Simulation summary

Compound & Case & Method & Remark & Result \\
\hline
diamond (C) & H on a lattice site ($\mathrm{H_{C}}$), -1 charge state with 2 unpaired electrons, H displaced from the lattice site on relaxation & DFT-r2SCAN & - & distance of the hydrogen atom from its nominal lattice position 0.60 Å \\
the gas-phase insertion WF6 + SiCl2 → W(SiCl2F)F5 & - & PW6B95-D3(BJ)//ωB97X-D3(BJ) & the same calculation in ωB97M-V missed its lab check on activation energies & enthalpy of the singlet transition state relative to the separated reactants at 298 K 40.0 kJ mol⁻¹ \\
isolated Ru adatom on Mo(110) under 1.5% biaxial compressive strain & - & transition-state theory on PBEsol with r2SCAN+rVV10's prefactor & not checked against measurements & adatom hop rate per path along the easy diffusion direction at 25 °C 0.25 s⁻¹; adatom hop rate per path along the easy diffusion direction at 100 °C 100 s⁻¹; adatom hop rate per path along the easy diffusion direction at 250 °C 91000 s⁻¹; adatom hop rate per path along the easy diffusion direction at 400 °C 4e+06 s⁻¹ \\
ZrO$_2$:Ca (Pca2₁, 3.12% cation-site substitution, 1.56% of O sites vacant for charge balance) & biaxially strained (-2%) (001) film, one Zr$_{31}$CaO$_{63}$ special quasi-random supercell, monodomain state, direction 1 the long axis and direction 3 the polar axis, with P measured from fluorite & DFT-r2SCAN & not checked against measurements & C11 412 GPa; C22 380 GPa; C33 402 GPa; C23 145 GPa; C13 132 GPa; C12 187 GPa \\